First-principles data

amorphous ternary oxide containing indium and zinc in a mole ratio of 5 to 1, O atom (bonded to 3 In and 1 Zn; 2.85 Å from the defect) at an O vacancy holding two H (charge 0; as two H on metals; the missing O was bonded to 4 In and 1 Zn; nearest metals Zn at 1.7 Å, In at 2.4 Å, In at 2.6 Å, In at 2.7 Å and In at 2.7 Å); LAK on r2SCAN geometries (remark: such values missed their lab check; a learned potential made the glass; the sign means little, as η is near 1); nuclear quadrupole coupling constant C_Q of ¹⁷O 1.99 MHz
monoclinic HfO₂ (P2₁/c, No. 14), Mg_Hf–V_O center, in its lowest form at each charge; DFT-HSE06 (remark: the supercell may bias an open shell's anisotropy; a doubtful electronic state; its two charges lie on unlike sites or axes; not checked against measurements); (0/-1) charge transition level above the VBM at -1.5% hydrostatic volume change 4.477 eV; (0/-1) charge transition level above the VBM at +1.5% hydrostatic volume change 4.451 eV; Fermi level above E_V at which the stable charge state changes between 0 and -1, with -2% biaxial strain in the (001) plane 4.545 eV; Fermi level above E_V at which the stable charge state changes between 0 and -1, with +2% biaxial strain in the (001) plane 4.434 eV; (0/-1) charge transition level above the VBM at -1% strain under uniaxial stress along [100] 4.490 eV; (0/-1) charge transition level above the VBM at +1% strain under uniaxial stress along [100] 4.424 eV
HCHO adsorbed on Si-terminated t-MoSi₂(112); r2SCAN+rVV10//rev-vdW-DF2 (remark: the same calculation in rev-vdW-DF2 missed its lab check); E_ad (negative = bound) -2.01 eV; formation energy relative to CH₄(g), H₂O(g) and H₂(g) 0.60 eV
amorphous In-Ga-Zn oxide (In:Ga:Zn = 2:1:1), O atom (neighbours Ga at 1.87 Å (which has 5 O), Ga at 1.89 Å (4 O), In at 2.12 Å (5 O)), defect-free, quenched sample 2, 1 eV broadening, energy scale calibrated to ZnO's measured peak; r2SCAN with a full core hole (remark: such values missed their lab check; a learned potential made the glass); photon energy at which the O K-edge absorption cross section first reaches 0.25 Mb 532.62 eV; centroid energy of the O K-edge absorption spectrum between 528 and 548 eV 538.48 eV; energy of the absorption maximum in the single-peaked O K-edge spectrum 534.9 eV
uncovered Pt(111) substrate, one impact of a neutral 14.3 eV Xe atom, incident at 45° from the normal, on a line that passes 1.84 Å from Pt at the top and 1.91 Å from Pt at the top, slab at 0 K; r2SCAN molecular dynamics (remark: not checked against measurements; one trajectory, not a mean); KE of reflected Xe 6.97 eV; retained energy fraction of reflected Xe 48.7 %; polar exit angle θ_f of scattered Xe, measured from the normal 46 deg; deflection angle of the reflected Xe from its incoming direction 90 deg
gas-phase dissociative ionization e⁻ + ZnEt(NEt2) → ZnEt + NEt2⁺ (rearranged) + 2 e⁻; r2SCAN-D4//ωB97X-D3(BJ) (remark: not checked against measurements); thermochemical onset at 0 K 8.08 eV
SiH₄ adsorbed on Mo(110) already carrying 2.9 (CH₃)₃CN adsorbates per square nanometre, 1.75 nm² cell; optB88-vdW//rev-vdW-DF2 (remark: the same calculation in rev-vdW-DF2 missed its lab check on clean surfaces; it may split as it lands; an adsorbed state may be short-lived; the clean surface's cell may differ in width); adsorption energy difference from the bare surface (positive if weaker) 0.16 eV
F–H bond cleavage in adsorbed HF, leaving F* and H*, on CoSi(100) with mixed Co/Si termination; rev-vdW-DF2; TS F···H distance (bond cleavage) 1.18 angstrom; TS imaginary mode frequency with a frozen slab (absolute value) 921 cm⁻¹; q_ads(TS), net Bader charge -0.37 e; ZPVE correction to the forward barrier height -0.13 eV
gas-phase dissociative ionization e⁻ + Si(CH2Ph)Cl3 → Si(CH2Ph)Cl2 + Cl⁺ + 2 e⁻; B2GP-PLYP-D3(BJ)//ωB97X-D3(BJ) (remark: not checked against measurements); thermochemical onset at 0 K 17.60 eV
low quartz (O₂Si), Auᵢ center, net spin 1 μB at charge 0 and 0 μB at charge -1, in a metastable form at charge 0; DD-r2SCAN (remark: one charge is never the lowest (negative U); such values missed their lab check); vertical optical emission energy, conduction band to defect, charge 0 before capture 4.59 eV; E_abs for electron photoemission to the conduction band from q = -1 (vertical) 6.73 eV; vertical PL energy, valence band hole captured by the defect at q = -1 3.85 eV; vertical excitation energy from the VBM to the defect level, initial charge state 0 5.99 eV
hexagonal La₂O₃, Ti_La center; DFT-HSE06 (remark: less sure for a partly filled d or f shell; r2SCAN misplaces the host's 4f levels; a charge may not be stable; an unsure finite-size correction; the host's gap may be too narrow; this method missed its lab check); E(5−/4−) - E_VBM 5.23 eV; E_CBM - E(5−/4−) 0.05 eV
a single Al adatom on Cu(100); DFT-PBEsol (remark: the same calculation in r2SCAN+rVV10 missed its lab check on barriers); E_d (hopping, easiest direction) 0.551 eV; barrier for replacement of a surface-layer atom by the adatom (exchange process) 0.772 eV
bare Si(100), with buckled dimers (p(2×2)), surface Si atom (bonded to 3 Si, and to Br of the adsorbate; 0.3 Å below the adsorbate-free surface's top heavy atom) beside reacted SiBr4 (split into Br3Si (on Si) and Br (on Si)), coverage 0.85 per nm²; r2SCAN ΔSCF on r2SCAN+rVV10 geometries (remark: its lab check passed, but had no case like this; other products may be lower); Si 2p3/2 BE (vs. E_vac of the adsorbate-free surface, one-point calibration to experiment) 105.03 eV; Si 2p3/2 chemical shift referenced to the substrate's own Si 2p3/2 line 0.79 eV; initial-state contribution to the Si 2p3/2 core-level shift relative to the substrate peak 0.63 eV; final-state contribution to the Si 2p3/2 core-level shift relative to the substrate peak 0.16 eV
a free-standing (101) film of 8 cation layers cut from polar orthorhombic (Pca21) Hf0.5Zr0.5O2, polar axis c, Hf and Zr in alternate planes, with 4 H2O taken up on each face and 1 × (H⁺ taken off on the positive face and H⁺ added on the negative face) per 37 Å² cell; r2SCAN+rVV10 (remark: not checked against measurements; some molecules are loosely bound and turn easily; sensitive to the arrangement of H; the k-mesh can miss a band edge); bulk-based EA of the positively polarized surface 1.79 eV; electron affinity χ of the negatively poled surface, referenced to the bulk conduction band minimum 0.46 eV
InGaZnO4 (R3m) with Si on 11.1% of the Ga sites (1.4×10²¹ cm⁻³), crystal with Ga and Zn in separate layers, periodic array of neutral dopants, at the undoped r2SCAN lattice, no spin-orbit coupling; TASK on r2SCAN geometries (remark: not checked against measurements); ratio of free-electron concentration to dopant concentration 1
rhombohedral Al₂O₃ (R3̄c, No. 167), corundum-type structure, in shear on (0001) along [-1100], other stresses relaxed; DFT-r2SCAN (remark: this method missed its lab check; in r2SCAN an instability sets in before the peak); theoretical shear strength at the first true-stress peak 23.4 GPa; ratio of ideal shear strength to shear modulus 0.155
gaseous MoH2Cl2, name: dichlorodihydridomolybdenum; r2SCAN-D4//ωB97X-D3(BJ) (remark: not checked against measurements; a ground state's spin is unsure); adiabatic IE with rearrangement upon ionization 8.77 eV
Cl at the Cu/β-Si₃N₄ coincidence phase boundary, (111) plane of Cu against (0001) plane of β-Si₃N₄, substituting on the most open Cu site, one solute atom per 0.50 nm², matched at 9:1 surface cells, rotated by 0°, Si3N4 strained by -0.3% and -0.3%; DFT-r2SCAN (remark: not checked against measurements; an idealized interface, with no sites tried inside the Si3N4); segregation energy relative to a substitutional site in bulk Cu (negative = favorable segregation) -1.53 eV
amorphous In-Ga-Zn oxide (In:Ga:Zn = 1:3:6), O atom (bonded to 3 Ga; 2.87 Å from the defect) at an O vacancy holding one H (charge +1; as H on metal; the missing O was bonded to 2 Ga and 2 Zn; nearest metals Ga at 1.8 Å, Ga at 2.3 Å, Zn at 2.3 Å, Zn at 2.5 Å and Zn at 3.2 Å); HSE06 on r2SCAN geometries (remark: such values missed their lab check; a learned potential made the glass); nuclear quadrupole coupling constant C_Q of ¹⁷O 5.99 MHz
(2×1)-reconstructed Ge(100) surface with each dimer atom capped by a single H, band of the rock of CH3 bonded to Si (the highest in wavenumber of 3 such; 3 modes per cell) at the reacting site after the step Ge-H* + SiMe3(NMe2) → Ge-SiMe3* + HNMe2, 1.3 nm² cell; DFT-PBEsol (remark: not checked against measurements; the product may have lower forms; rough, from few k-points); in-plane infrared intensity I_x + I_y per cell 250 km/mol
amorphous 5:1:6 indium-gallium-zinc oxide, mean spectrum of 8 random O atoms, defect-free, quenched sample 4, 1 eV broadening, energy scale calibrated to ZnO's measured peak; r2SCAN with half a core hole (remark: not checked against measurements; a learned potential made the glass); X-ray absorption cross section at the single peak of the oxygen K edge 0.99 Mb
tetragonal Ga₂Hf (I4₁/amd, No. 141), r2SCAN structure; r2SCAN + Boltzmann transport with a constant mean free path (remark: not checked against measurements); orbital contribution to the transverse MR ratio (3-axis avg., B·λ = 100 T·nm) 3.2 %; orbital contribution to the transverse MR ratio (3-axis avg., B·λ = 1000 T·nm) 58 %; orbital Δρ/ρ (B ∥ I, three-axis average, Bℓ = 100 T nm) 1.4 %; orbital Δρ/ρ (B ∥ I, three-axis average, Bℓ = 1000 T nm) 25 %
single Au atom on free-standing 1L 1H-MoS₂ with one S vacancy in the upper face at ε = +2% (biaxial tension); r2SCAN+rVV10 (remark: not checked against measurements); out-of-plane diffusion barrier across the sheet from the top side, from the landing site 5.28 eV; penetration barrier from below, relative to the landing site 3.12 eV
AlN:Zr with compensating cation vacancies, layered hexagonal with the layers fixed flat, cation-site fractions 12.5% Zr and 4.17% vacant, stress-free, one quasi-random Al40Zr6N48 cell; DFT-PBEsol (remark: the same calculation in HSE06 missed its lab check); calculated band-gap energy (counting any defect levels) 2.16 eV
cubic Ir (Fm3̄m, No. 225), unsupported 1.09-nm-thick nanosheet with (110) faces, made, 8 atomic layers, with 9.5 H atoms/nm² adsorbed in an ordered layer on the top face; DFT-r2SCAN; optimized spacing between layers 1 and 2, counted from the top surface 1.296 angstrom; optimized spacing between layers 2 and 3, counted from the top surface 1.396 angstrom; optimized spacing between layers 3 and 4, counted from the top surface 1.363 angstrom
(001) slab of ZrO₂ in the polar orthorhombic Pca2_1 phase between the SrO faces of shorted SrVO₃(001) electrodes, 8 cation planes thick, cubic perovskite SrVO3 strained to fit the film, abrupt single-domain model, polarization counted from cubic fluorite; spin-polarized r2SCAN+rVV10 on geometries relaxed without spin (remark: the same calculation in HSE06 missed its lab check; the electrode is strained by up to 6.3%; sensitive to spin); electron SBH at the interface on the tail side of the polarization vector 1.80 eV; electron barrier Φ_e at the interface with positive bound polarization charge 2.08 eV; hole injection barrier at the electrode from which the polarization points away 2.60 eV; p-type Schottky barrier with polarisation pointing towards the interface 2.32 eV
cubic NiSi₂ (Fm3̄m, No. 225), slip by 1/2[11̄0] on the (111) plane, between atomic planes 1.56 Å apart, under 3% tensile strain along the plane's normal, counting the work against that constant stress; RPBE on r2SCAN geometries (remark: not checked against measurements); unstable stacking energy, atoms relaxed only perpendicular to the fault plane 529 mJ/m²
Si–N bond cleavage in SiH₂(NH₂)–NHSiH₃ (cluster model of H-rich nitride or polysilazane) by HF in aqueous solution, 3 further explicit waters, etchant at 1 mol/L, a second alternative to the lowest path found, associative path; PBE0-D3(BJ)/SMD//B3LYP-D4 (remark: this method missed its lab check; ωB97M-V's Si-N barriers are far below those from measured etch rates); activation free energy at 25 °C (largest rise from the reactants or any earlier minimum) 74.4 kJ/mol
RuO adsorbed on Ru(0001) precovered with 3.9 CO per nm², 1.02 nm² cell; rev-vdW-DF2; q_ads (Bader) -0.30 e; work function shift upon adsorption -0.29 eV; highest harmonic wavenumber of the adsorbate 528 cm⁻¹
pristine TiN(100), C atom (bonded to H, O and 2 C) of intact adsorbed AlMe2(OiPr), coverage 0.86 per nm²; r2SCAN ΔSCF on r2SCAN+rVV10 geometries (remark: its lab check passed, but had no case like this; the hole is probably overscreened in this small cell); Fermi-referenced C 1s XPS binding energy calibrated to a single measured peak 287.88 eV
O dangling bond (backed by one Si) with added H near the interface of SiO2 on Si(111), 4.2 Å into the amorphous SiO2 from interface 1; DFT-HSE06 (remark: one site in one model; the defect moves or rebonds away from this site; a lower structure may be missing; this method missed its lab check); ΔE_pass (molecular H₂ reference, E_F at Si midgap, negative if exothermic) -0.81 eV
rhombohedral GaInO₄Zn (R3m, No. 160), Kᵢ center, with the pure elements as reservoirs; r2SCAN with HSE06 band edges (remark: a lower state may be missing; not checked against measurements); formation energy (E_F = E_g/2) 1.79 eV; most stable charge state with the Fermi level at midgap 1 e